gas-phase ion-pair formation e⁻ + MgCl(OSiMe3) → MgCl⁻ + OSiMe3⁺ (rearranged) + e⁻ by r²SCAN-D4//ωB97X-D3(BJ) (remark: not checked against measurements) → thermochemical threshold energy at 0 K 9.44 eV
appearance of F⁺ from gaseous SiHF2Br under electron impact (co-products: SiHFBr + 2 e⁻) by r²SCAN-D4//ωB97X-D3(BJ) (remark: not checked against measurements) → thermochemical threshold energy at 0 K 24.11 eV
H⁻ production by DEA to gas-phase ZnHCl with ZnCl as the neutral fragment by B2GP-PLYP-D3(BJ)//ωB97X-D3(BJ) (remark: not checked against measurements) → thermochemical threshold energy at 0 K 2.78 eV
appearance of F⁺ from gaseous IF7 under electron impact (co-products: IF6 + 2 e⁻) by PBE0-D3(BJ)//ωB97X-D3(BJ) (remark: not checked against measurements) → thermochemical threshold energy at 0 K 18.67 eV